First-principles data

| formula | theory | remark | result |
|---|---|---|---|
| elementary step Ru(C6H6)* + * → Ru* + C6H6* on Ru(0001) | harmonic transition-state theory on optB88-vdW//rev-vdW-DF2 | the same calculation in rev-vdW-DF2 missed its lab check on barriers; DFT didn't follow the whole path | log10 of the rate constant of the forward reaction in s⁻¹ at 200 °C 4.1; log10 of the rate constant of the forward reaction in s⁻¹ at 300 °C 5.3; log10 of the rate constant of the forward reaction in s⁻¹ at 400 °C 6.2; base-10 logarithm of the per-site reverse rate constant in s⁻¹ at 300 °C and unit coverages 3.2 |
| elementary step *ZnI → *Zn + *I on Mo(110) | harmonic transition-state theory on optB88-vdW//rev-vdW-DF2 | the same calculation in rev-vdW-DF2 missed its lab check on barriers; a bond is so stretched that an adsorbate may be little more than its pieces; the path may rise further; the barrier may be far too high, as the path may not begin at the reactant's lowest pose; the path may not begin at the reactant's pose; only an estimate, as no saddle converged | log10 of the rate constant of the forward reaction in s⁻¹ at 200 °C 2.8; log10 of the rate constant of the forward reaction in s⁻¹ at 300 °C 4.4; log10 of the rate constant of the forward reaction in s⁻¹ at 400 °C 5.6 |